r²SCAN gives YMgAu$_6$ [C2/m] a volume of 18.6 Å3/atom.

r2SCAN+rVV10 predicts that Na2Ba5Br12 [C2/m] has an enthalpy of formation of -2.32 eV atom⁻¹.